According to r2SCAN+rVV10, the reaction MoO2Cl2 → MoO2Cl* + Cl* at a full inhibitor layer of butanal (bound by butanal → C4H7O* + H*; 3.8 per nm²), less one molecule per cell, on bare (001) face of TiSi<sub>2</sub> in the C54 structure (Strukturbericht notation) (supercell area of 1.57 nm²) (remark: not checked against measurements; an unconfirmed saddle; the inhibitors move aside, over an unknown barrier; the slab has a lower form) has a transition-state energy (relative to the separated reactants) of -2.42 eV and an activation barrier (from the adsorbed state) of 0.95 eV.
At the BEEF-vdW + harmonic transition-state theory on rescaled rev-vdW-DF2 geometries and vibrations level, N out-diffusion at the Ru(0001) surface (1.7 N/nm², most stable site at 2.15–4.3 Å depth → most stable site at depth ≤ 2.15 Å) shows a log10 of the rate constant in s⁻¹ (200 °C) of -3.6, a log10 of the rate constant in s⁻¹ (300 °C) of -0.7 and a log10 of the rate constant in s⁻¹ (400 °C) of 1.3.
At the HSE06 ΔSCF on r2SCAN geometries level, a Zn atom (with a share of the trapped electrons; neighbours O at 2.13, 2.15, 2.17 and 2.18 Å; nearest metal In at 2.64 Å; 2.59 Å from the defect) at interstitial H (charge -1; as a hydroxyl; nearest metals Ga at 2.5 Å, Ga at 2.6 Å, Zn at 2.6 Å, Ga at 2.8 Å and Zn at 2.9 Å) in non-crystalline InGaZnO<sub>4</sub> formed by cooling at 270 kelvin per picosecond (remark: not checked against measurements; a learned potential made the glass; it may ionize in a larger cell; metals trap two of the electrons, and in HSE06 such forms are almost never as stable as charge +1; without the cell's charged background, about 0.2 eV higher per unit of positive charge) shows a core-level Zn 2p binding-energy shift (relative to its element's mean in the defect-free film) of 0.12 eV.
At the HSE06-D3(BJ)//r2SCAN+rVV10 level, the reaction Si-H* + MoO2Cl2 → Si-(MoO2Cl2·H)* on Si(100)-(2×1), with one OH and one H on each dimer, and every OH on the same side of the row (1.18 nm² cell) (remark: r2SCAN+rVV10 missed its lab check on barriers) shows an activation barrier (from the adsorbed state) of 1.10 eV and a transition-state energy (relative to the separated reactants) of 0.06 eV.
At the HSE06 on r2SCAN geometries level, an In atom (bonded to 4 O and 1 H; to 5 O without the defect; 1.91 Å from the defect) at an O vacancy holding one H (charge +1; as H on metal; the missing O was bonded to 1 In and 3 Zn; nearest metals In at 2.0 Å, Zn at 2.1 Å, Zn at 2.2 Å, Zn at 2.7 Å and Zn at 3.2 Å) in amorphous phase of In-Ga-Zn-O with 3:1:1 cation stoichiometry (remark: such values missed their lab check, which had only other elements; a learned potential made the glass) shows a quadrupole coupling C_Q of ¹¹⁵In of 88 MHz.
According to r2SCAN-D4//ωB97X-D3(BJ), the electron-induced loss of a singly charged chlorine cation from gas-phase BCl<sub>3</sub>(NH<sub>3</sub>) leaving neutral BCl<sub>2</sub>(NH<sub>3</sub>) and 2 free electrons (remark: not checked against measurements) has a thermochemical threshold energy at 0 K of 17.83 eV.
At the dielectric-dependent range-separated hybrid r2SCAN level, Si_Sn point defect in suspended monolayer 1T-SnS<sub>2</sub> (remark: one charge is never the lowest in HSE06 (negative U); such values missed their lab check) shows a transition level above valence band (+2/+1) of 1.31 eV, a transition level below conduction band (+2/+1) of 2.27 eV and a transition level relative to the vacuum level (+2/+1) of -6.72 eV.
According to HSE06 ΔSCF, an O atom (bonded to 2 Si at 1.66 to 1.70 Å and 1 Ga at 2.12 Å; 1.5 Å into the amorphous SiO2 from the interface) in a stack of SiO<sub>2</sub> (amorphous) on Ga<sub>2</sub>O<sub>3</sub>(-201) (β phase) (remark: atoms' shifts narrowly missed their lab check; one small model of the interface; includes this model's interface dipole) has a core-level O 1s binding-energy shift (relative to the mean line inside the β-Ga2O3) of 1.89 eV.
At the HSE06 on r2SCAN geometries level, a Ga atom (bonded to 4 O; 3.16 Å from the defect) at interstitial H (charge +1; as a hydroxyl; nearest metals Ga at 2.4 Å, Zn at 2.5 Å, Ga at 3.2 Å, In at 3.3 Å and In at 3.6 Å) in amorphous phase of In-Ga-Zn-O with 1:1:2 cation stoichiometry (remark: such values missed their lab check; a learned potential made the glass) shows a quadrupole coupling C_Q of ⁷¹Ga of 22.4 MHz.
At the PBE0-D3(BJ)//ωB97X-D3(BJ) level, the gas-phase dissociation PtMe2(cod) → PtMe2 + cod (cod: 1,5-cyclooctadiene) (remark: not checked against measurements) shows a bond dissociation energy at 0 K of 2.58 eV.
According to r2SCAN-D4/SMD//B3LYP-D4 with 12 explicit outer waters, the aqueous equilibrium [Au(H2O)2]⁺ + S2O3²⁻ ⇌ [Au(S2O3)(H2O)]⁻ + H2O (ligand, in any protonation state: thiosulfate) (remark: the same calculation in ωB97M-V/SMD missed its lab check; the method's mean absolute error on like measurements is 1.9 log units) has a log10 of the binding constant at 25 °C of 19.6.
At the rev-vdW-DF2 level, SiHI adsorbed on Si-terminated Mo3Si(110) shows a shortest bond from adsorbate Si to surface Si of 2.37 Å, a shortest bond from adsorbate Si to surface Mo of 2.46 Å, a shortest bond from adsorbate I to surface Mo of 2.98 Å, a Si-H bond length within the adsorbate of 1.50 Å and a Si-I bond length within the adsorbate of 2.65 Å.
At the ωB97M-V//ωB97X-D3(BJ) level, the precursor complex in the gas-phase ligand metathesis of TaBr<sub>5</sub> with AlI<sub>3</sub> giving TaBr<sub>4</sub>I and AlBrI<sub>2</sub> (spin multiplicity 1) (remark: not checked against measurements) shows an enthalpy at 298 K relative to the separated reactants of -48.2 kJ/mol.
At the CCSD(T)//ωB97X-D3(BJ) level, the gas-phase dissociative ionization e⁻ + ReO2(OMe) → ReO2 + OCH3⁺ (rearranged) + 2 e⁻ (remark: not checked against measurements; some of this molecule's thresholds have a large triples correction) shows a thermochemical threshold energy at 0 K of 12.03 eV.
At the r2SCAN level, the polar Pca2₁ phase of ZrO<sub>2</sub> with 12.5 cat.% Bi and compensating vacancies on 3.12% of O sites (fully relaxed (zero stress), one Zr<sub>28</sub>Bi<sub>4</sub>O<sub>62</sub> SQS realization, single ferroelectric domain, Voigt axes 1 ∥ long lattice vector and 3 ∥ P counted from fluorite) (remark: not checked against measurements) shows a piezoelectric constant e33 of -1.64 C/m², a piezoelectric constant e31 of -2.01 C/m², a piezoelectric constant e32 of -1.98 C/m², a piezoelectric constant e15 of -0.46 C/m² and a piezoelectric constant e24 of 0.68 C/m².
According to rev-vdW-DF2, Re on W's site in free-standing monolayer WSe2 (2H) under 2% biaxial tension (remark: a lower bound, as the guest's own compounds aren't counted; not checked against measurements) has a formation energy when neutral (W-rich, with Re from hcp Re) of 1.48 eV and a formation energy when neutral (Se-rich, with Re from hcp Re) of 0.03 eV.